DFT results

* CaB$_{2}$C$_{6}$ (Fmm2, orthorhombic): LDA net moment 0.00 μB/atom